Simulation summary

With DFT-r2SCAN, we obtain for Ga_Sn (site 1 of 2) in tritin tetranitride in P31c (1 in 12) a largest on-site spin moment of 0.288 Bohr magnetons.